Simulation summary

Within GW (G₀W₀@PBE), YGa2BN4 [P3m1, trigonal] is found to have a calculated minimum direct energy gap of 2.531 eV. Within DFT (PBEsol), InAg [P3m1] (+2.4% biaxial strain in the (0001) plane) is found to have a ΔE vs. the undeformed cell of 5.190 meV atom⁻¹ and a half-trace of the in-plane stress tensor (compression negative) of 1.653 GPa. Within rev-vdW-DF2, cubic diamond (carbon) is found to have an energy per atom referenced to the P63/mmc structure of 40.81 meV atom⁻¹. Mn2Co2N [P4/mmm] was studied in PET-OMat-S (machine-learned potential), where its polycrystalline shear modulus in the Voigt-Reuss-Hill approximation equals 69.21 GPa, its polycrystalline Young's modulus (Hill) equals 178.9 GPa, its elastic stiffness constant C$_{11}$ equals 219.9 GPa, its elastic stiffness constant C$_{12}$ equals 64.11 GPa, its elastic stiffness constant C$_{13}$ equals 102.6 GPa and its elastic stiffness constant C$_{33}$ equals 377.7 GPa. MgAg$_2$C$_2$O$_6$ [R$\bar{3}$] (on the lattice of Na2MgC2O6) was studied in DFT (PBEsol), where its wavenumber of the lowest-lying optical phonon at the Brillouin zone centre (negative if imaginary) equals 71.10 cm-1, its average high-frequency dielectric constant equals 3.788 and its long-wavelength index of refraction (isotropic average) equals 1.946. Within DFT (PBEsol), ordered ZnSe$_{0.75}$Te$_{0.25}$ [P3m1] (remark: without LO-TO splitting) is found to have a maximum zone-center phonon frequency (no LO-TO splitting) of 234 cm-1. Within DFT (PBE), FeCoAl2As2 [R-3m] (+2% biaxial strain in the (11-20) plane, other dimensions held) is found to have a net spin moment of 0.11 μB/atom. Within rigid-ion Morse (force field), SnGe2O6 [C222] is found to have an atomic volume of 19.2 Å³/atom. MnFe6Co [I4/mmm] was studied in PET-OMat-S (machine-learned potential), where its ΔE relative to the P4/mmm ordered structure (0% unlike pairs) equals 6.085 meV atom⁻¹. Within r2SCAN meta-GGA, AlScY$_2$N$_4$ [R3m] is found to have a conduction-band effective mass of 0.28 m_e. Within PBEsol+D3(BJ), GeSiCSn [Pmm2] (at 5 GPa) is found to have a calculated band gap of 0.00 eV. Within DFT (PBE), ScTi3N4 [Pm-3m] (-2% biaxial strain in the (001) plane) is found to have a calculated band gap of 0.00 eV. Within DFT (PBE), ordered AlAs$_{0.75}$P$_{0.25}$ [P$\bar{4}$3m] is found to have a wavenumber of the lowest-lying optical phonon at the Brillouin zone centre (negative if imaginary) of 99.83 cm-1, an average high-frequency dielectric constant of 9.162, a long-wavelength index of refraction (isotropic average) of 3.027 and an extraordinary minus ordinary refractive index of 0.000. Within r2SCAN meta-GGA, ordered Cs$_{0.2}$K$_{0.8}$ [C2/m] is found to have an atomic volume of 84.3 Å³/atom. YScTi2O7 [C2] (+2% uniaxial strain along [100], other dimensions held) was studied in SevenNet-l3i5 (machine-learned potential), where its ΔE vs. the undeformed cell equals 3.523 meV atom⁻¹ and its uniaxial tensile stress (negative in compression) equals 3.844 GPa. ZnTh$_2$ [I4/mcm] was studied in DFT (PBEsol) (remark: doubtful), where its electronic DOS in a window of about ±0.2 eV centered on the Fermi energy equals 1.115 states/eV per atom. Within GW (G₀W₀@PBE), rubidium chloride (RbCl) [Pm$\bar{3}$m] (+2% biaxial strain in the (111) plane) is found to have a calculated band gap of 7.43 eV. As measured, unstrained RbCl (rocksalt, Fm-3m) has a band gap of 8.2 eV (80 K, direct, Γ15(3/2)-Γ1 interband threshold, optical absorption). Within r2SCAN meta-GGA, Tl$_2$SbBi [P4/mmm] (+2% uniaxial strain along [001], other dimensions held) is found to have an electronic DOS in a window of about ±0.2 eV centered on the Fermi energy of 0.493 states/eV per atom and a mean Fermi velocity ⟨v$_F$⟩ of 6.712 10⁵ m/s. ordered Sc$_{0.75}$In$_{0.25}$N [Pm$\bar{3}$m] (at 15 GPa) was studied in HSE06 hybrid DFT, where its calculated minimum direct energy gap equals 1.686 eV. Within DFT (PBEsol), fcc copper is found to have a unit-cell parameter a of 3.554 Å, a theoretical density of 9.400 g/cm3 and an average nearest-neighbour interatomic distance of 2.513 Å. As measured, Cu (Fm-3m) has a = 3.61 Å (fcc, 298 K) and a density of 8960 kg/m³ (at STP). CuCaP [P6$_3$/mmc] (+1.5% biaxial strain in the (0001) plane, other dimensions held) was studied in DFT (PBE) (remark: doubtful: the gap is so narrow that the bands may be crossed or inverted), where its calculated minimum direct energy gap equals 0.813 eV. AuPdTi$_2$ [Pmm2] (+1.5% uniaxial strain along [001], other dimensions held) was studied in PBE+SOC, where its electronic DOS in a window of about ±0.2 eV centered on the Fermi energy equals 1.149 states/eV per atom and its mean Fermi velocity ⟨v$_F$⟩ equals 2.557 10⁵ m/s. CdPbO2 [P4mm] was studied in rev-vdW-DF2 (remark: doubtful), where its c-axis length equals 3.928 Å. Zn4SSeTe2 [No. 156] was studied in Stillinger-Weber (force field) (remark: without LO-TO splitting), where its maximum zone-center phonon frequency (no LO-TO splitting) equals 414 cm-1.